When Sr2Fe2OS2Cl2 [I4/mmm] (-2% uniaxial deformation along [001]) is calculated with HSE06, the largest atomic spin magnetic moment is 3.573 Bohr magnetons, the strain energy per atom is 2.050 meV per atom and the uniaxial stress (tension positive) is -1.692 GPa.